Computed values

Crystal & Case & Theory & ⁶⁷Zn electric quadrupole coupling e²qQ/h [MHz] & Spin-up minus spin-down electron count in the atom's Voronoi cell [electrons] \\
\hline
cassiterite (SnO$_{2}$) & Zn dopant on a Sn site neighboring a Zn dopant on a Sn site (ZnSn–ZnSn), charge -3, spin 1/2, about Cs symmetry, nucleus: Zn with 6 O at 2.05 to 2.21 Å, part of the defect, 2.21 Å from the atom with the most spin & r2SCAN on HSE06 geometries & 8.22 & 0.000 \\